Calculated properties

crystal, theory, remark, thermochemical threshold energy at 0 K [eV]
"dissociative (e,2e) reaction of gas-phase SiH4 leading to neutral SiH3 and the H⁺ ion", PBE0-D3(BJ)//ωB97X-D3(BJ), not checked against measurements, 17.34